Simulation summary

With PET-OMat-S (machine-learned potential), we obtain for orthorhombic ordered Al0.5Ga0.5N [Pmn21] a formation energy of -0.99 eV atom⁻¹.

With r2SCAN meta-GGA, we obtain for the (110) face of tetragonal FeB (iron monoboride) [I41/amd] (thickness t = 4.1 Å) a near-Fermi-level density of states (DOS, window half-width ≈ 0.2 eV) of 0.545 states/eV per atom, an electron spin polarization in an energy window around E_F of -29.82 % and a maximum site-projected spin moment of 2.287 μB.

With PET-MAD-S 1.6 (machine-learned potential), we obtain for the (11-20) surface of In5P2As3 [R3m] (6.4 Å film) a surface formation energy of 0.68 J/m².

With DFT (PBEsol), we obtain for Br replacing S in a sheet of WSSe (1 of 12 replaced) (remark: doubtful) a workfunction of 3.98 eV.

Calculations on a neutral Zn-on-In antisite in InGaZnO4 [R3m] (28-atom cell, from the pure elements) with MACE-MPA-0 (machine-learned potential) yield a formation enthalpy of 1.77 eV.

With rev-vdW-DF2, we obtain for trigonal Ge2SbGaTe5 [P3m1] a lattice parameter along the a axis of 4.195 Å and a cell parameter along the c axis of 16.77 Å.

Calculations on a neutral N vacancy (site 2 of 2) in Hf4CN2 [Cmme] (28-atom cell, from the pure elements) with r2SCAN meta-GGA (remark: doubtful: it includes the strain energy of another functional's geometry) yield a formation enthalpy of 3.58 eV.

Calculations on the (10-10) surface of In [P63/mmc] (8.6 Å film) with DFT (PBEsol) yield a near-Fermi-level density of states (DOS, window half-width ≈ 0.2 eV) of 0.509 states/eV per atom.

Calculations on orthorhombic ordered Ga0.8Al0.2Bi [Imm2] with DFT (PBEsol) (remark: doubtful) yield a near-Fermi-level density of states (DOS, window half-width ≈ 0.2 eV) of 0.080 states/eV per atom.

Calculations on N replacing C (next to 4 Si) in hexagonal TaSiC2 [P63mc] (dopant: N, 12.5%) with DFT (PBE) yield a near-Fermi-level density of states (DOS, window half-width ≈ 0.4 eV) of 0.302 states/eV per atom.

Calculations on Cd replacing Mg in trigonal Mg2VBr6 [P-31m] (1 of 6 replaced) with DFT (PBEsol) yield a calculated largest gap near E_F of 0.895 eV and a calculated energy of the lowest unoccupied state relative to the highest occupied state of 0.895 eV.

With PET-OMat-S (machine-learned potential), we obtain for the hexagonal RuPt (11-20) surface [P-6m2] (thickness t = 9.6 Å) a surface formation energy of 2.32 J/m².